Simulation summary

At the WC level, monoclinic Pb₂BiNbO₆ (space group C2/m, monoclinic) shows a hole effective mass (harmonic mean over directions) of 0.494 m₀.